orthorhombic WRe₅Ga₆Si₆ [#25]; r²SCAN; theoretical density 11.45 g/cm^3; energy relative to competing phases 25 meV per atom; cohesion energy 5.32 eV per atom; N(E_F) 0.12 per eV per atom
Cu4NiIn3Te8 [P-4]; r²SCAN; heat of formation -0.28 eV per atom
TiFeGe [Pnma]; r²SCAN; mean atomic volume 14.3 Å³ per atom
(001) triclinic LiLuHf₄Zr₁₅O₃₉ surface [#1]; r²SCAN; surface energy σ 1.26 J/m^2
BaLu2Te4 [Pnma]; r²SCAN; theoretical density 6.85 g/cm^3; energy relative to competing phases -34 meV per atom; cohesion energy 4.58 eV per atom
triclinic Cs₂Mg₂PtTiSb₂O₁₂ [#2]; a learned potential, on slabs that it relaxed and DFT didn't; mean surface energy γ of the equilibrium morphology (slabs relaxed by ML force field, not by DFT) 0.79 J/m^2; Wulff area fraction of the main facet family from slabs relaxed with a machine-learning potential but not with DFT 22 %; flatness of the Wulff polyhedron based on surface slabs relaxed only with a machine-learned force field 1.04; equilibrium crystal shape (ECS) elongation from MLFF-relaxed slabs without DFT relaxation 1.97; sphericity of the equilibrium crystal shape from slabs relaxed with a machine-learning potential rather than DFT 0.87
rhombohedral Y₂Bi₁₂InIrO₂₄ [#148]; HSE06; calculated electronic band gap 2.08 eV
Nb2Ga2GeSi [Pmma]; r²SCAN; incompressibility 152 GPa
(0001) trigonal TiAgB surface [#164]; r²SCAN; work function 3.51 eV
normal spinel Mg₂SnO₄; r²SCAN; calculated minimum direct band gap 2.73 eV
monoclinic YNiF₅ [#15]; r²SCAN+U; incompressibility 100 GPa
monoclinic Ti₁₂O₂₃ [#12]; r²SCAN (remark: the magnetic order is undecided); maximum on-site magnetic moment 0.30 μ_B; μ_0M 0.04 T; magnitude of the spin polarisation of the Fermi-level density of states 38 %; magnetic energy difference ΔE = E_other − E_FM (lowest-energy other order) -1 meV per magnetic atom
triclinic Bi₄Ti₉O₁₈ [#2]; r²SCAN; mean atomic volume 16.3 Å³ per atom
(022̄1) rhombohedral Ti₇WRu₆ surface [#148]; r²SCAN; surface energy σ 3.03 J/m^2
NbReO6 [R3]; r²SCAN; theoretical density 5.70 g/cm^3; cohesion energy 6.01 eV per atom
HgScAlSiO6 [C2]; r²SCAN; net magnetization 0.00 μB/atom
Ti4Os5Ge [P4/m]; r²SCAN; heat of formation -0.65 eV per atom
hexagonal Hf₅Sn₂B₈ [#187]; r²SCAN; mean atomic volume 12.6 Å³ per atom
Si4Te5Se3 [I-4c2]; HSE06; calculated electronic band gap 2.18 eV
hexagonal BaCu₂Au₃ [#191]; r²SCAN; E_surf for the lowest-energy termination of the most easily formed face 0.80 J/m^2
trigonal Al₄Mo₂O₉ [#165]; r²SCAN+U; theoretical density 5.11 g/cm^3; energy relative to competing phases 61 meV per atom
tetragonal Ta₈Nb₈InSe₆S [#99]; r²SCAN+rVV10; modulus of rigidity 63 GPa; Young modulus 157 GPa
monoclinic Mg₃Ga₂SnO₈ [#10], carriers: electrons; HSE06; HSE06 conduction-band effective mass in the light-mass direction 0.28 m₀; maximum eigenvalue of the electron effective mass tensor at the HSE06 level 0.36 m₀; assured HSE06 electron DOS effective mass 0.31 m₀; HSE06 Fermi surface complexity factor for electrons 1; assured N_v*K* for electrons (HSE06) 1; HSE06 minimum direct CB1–CB2 splitting near the CBM 2.4 eV
monoclinic LuAu₃O₆ [#12]; r²SCAN; mean atomic volume 13.9 Å³ per atom
NiIrSn [P63/mmc], (11-20) surface; r²SCAN (remark: on (11−20), S nearest to Ni, H to Ir); dissociation barrier of adsorbed H₂S (r2SCAN) 0.05 eV; r2SCAN saddle-point energy for H₂S dissociation -0.51 eV
trigonal KLa₂Te₃ [#164]; r²SCAN+rVV10; mean atomic volume 36.6 Å³ per atom
CuAl2PN4 [Pmn21], (110) surface; r²SCAN; surface energy σ 1.81 J/m^2
triclinic Al₇IrW₁₂O₄₈ [#1]; r²SCAN; theoretical density 5.26 g/cm^3; energy relative to competing phases 27 meV per atom; cohesion energy 6.37 eV per atom
rhombohedral Ba₈NiPt₇Si₈ [#146]; r²SCAN; incompressibility 79 GPa
trigonal BaMg₃₀B₄₂ [#157]; r²SCAN; theoretical density 2.47 g/cm^3; energy relative to competing phases 38 meV per atom; cohesion energy 4.44 eV per atom; N(E_F) 0.28 per eV per atom
Chevrel-phase MgMo3Se4 [P-1]; r²SCAN+rVV10; heat of formation -0.77 eV per atom
(230) monoclinic CaMgCd₂S₄ surface [#7]; r²SCAN; surface energy σ 0.51 J/m^2